Calculated properties

- MgB2F8 (P-3m1, No. 164): PBEsol+D3(BJ) (remark: doubtful) hole conductivity effective mass (directional harmonic mean) 7.468 m_0
- orthorhombic ZnSiN2 (Pna21), +0.5% biaxial strain in the (001) plane: DFT (PBEsol) hole conductivity effective mass (directional harmonic mean) 1.155 m_0, E(ε) − E(0) 0.556 meV atom⁻¹, mean biaxial stress (tension positive) 2.256 GPa
- Na6AsPS4Se4 (P1, No. 1), (001) biaxial strain, ε = +0.5%: DFT (PBEsol) hole conductivity effective mass (directional harmonic mean) 0.857 m_0, E(ε) − E(0) -0.004 meV atom⁻¹, mean biaxial stress (tension positive) 0.194 GPa
- ordered Mg0.2Zn0.8O (I-4m2, No. 119): DFT (r2SCAN) hole conductivity effective mass (directional harmonic mean) 0.769 m_0
- ordered Rb0.4K0.6Cl (C2/m, No. 12), (010) biaxial strain, ε = +2.4%: DFT (PBEsol) hole conductivity effective mass (directional harmonic mean) 1.390 m_0, E(ε) − E(0) 2.323 meV atom⁻¹, mean biaxial stress (tension positive) 0.775 GPa
- ordered Ba1.5Sr0.5TiO4 (Amm2, No. 38): DFT (PBE) hole conductivity effective mass (directional harmonic mean) 1.558 m_0
- La2ScAlO6 (I4/m, No. 87), ε_[100] = -2%, uniaxial: DFT (PBEsol) hole conductivity effective mass (directional harmonic mean) 0.996 m_0, E(ε) − E(0) 3.890 meV atom⁻¹, σ_uniaxial (tensile > 0) -5.094 GPa
- GeSi5 (P2/m, No. 10), at a pressure of 2 GPa: DFT-LDA hole conductivity effective mass (directional harmonic mean) 0.205 m_0
- Sn2Ge3SiN8 (Cm): DFT (PBE) hole conductivity effective mass (directional harmonic mean) 0.859 m_0
- Ba2BiSbO6 (Fm-3m, No. 225), +2.4% (001) biaxial strain, out-of-plane dimension fixed: PBEsol+D3 hole conductivity effective mass (directional harmonic mean) 0.692 m_0, E(ε) − E(0) 17.87 meV atom⁻¹, mean biaxial stress (tension positive) 6.983 GPa
- BaGeBr4 (P4/nmm, No. 129): rev-vdW-DF2 hole conductivity effective mass (directional harmonic mean) 0.922 m_0
- Tl2CdSnTe4 (I-42m), -0.75% uniaxial strain along [110]: MS2 hole conductivity effective mass (directional harmonic mean) 0.427 m_0
- PbZn5Se6 (P3m1, No. 156): GLLB-SC hole conductivity effective mass (directional harmonic mean) 0.516 m_0
- CaMgAsI (Pmm2, No. 25): DFT (PBEsol) (remark: doubtful) hole conductivity effective mass (directional harmonic mean) 1.857 m_0
- α-germanium nitride: mBJ (remark: doubtful) hole conductivity effective mass (directional harmonic mean) 1.557 m_0
- PbAs2Se2Te2 (R-3m, No. 166): DFT-LDA (remark: doubtful: the gap is so narrow that the bands may be inverted) hole conductivity effective mass (directional harmonic mean) 0.125 m_0